DFT results

r2SCAN+rVV10 run on shorted MIM capacitor with a wurtzite AlN(0001) dielectric and Al(111) electrodes, 8 cation planes thick, fcc Al strained to fit the film, abrupt single-domain model, polarized from bottom to top, with one N vacancy in the outermost layer at the top interface, one per 58 Å², neutral cell (remark: not checked against measurements; an electrode reconstructed) finished: relaxed vacancy–Al nearest-neighbor distance = 1.88 Å